DFT results

Compound  Symmetry  Method  Average QTAIM charge of Ba [e]  Average QTAIM charge of Ni [e]  Average QTAIM charge of C [e]  Average QTAIM charge of O [e]  Average QTAIM charge of N [e]  Average QTAIM charge of H [e]
C12H24Ba2Cl2N4NiO18  P-1  r²SCAN+U+rVV10  1.72  1.35  0.99  -1.26  -1.30  0.53